First-principles data

* SiHCl₂ on Si-terminated tetragonal WSi₂(112) with 14.5 preadsorbed Si atoms/nm², 1.24 nm² cell: rev-vdW-DF2 (remark: an adsorbed state may be short-lived; the search may have missed a lower arrangement of the layer) net Bader charge on the adsorbate -0.18 e, work function change on adsorption 0.19 eV, highest harmonic wavenumber of the adsorbate 2151 cm-1